First-principles data

Zn₄AuAgTi₂ (#123) was studied in r2SCAN (remark: doubtful: it includes the strain energy of another functional's geometry), where its energy of mixing from TiAuZn2 and TiAgZn2 in the P4/mmm structure equals 9.946 meV/atom.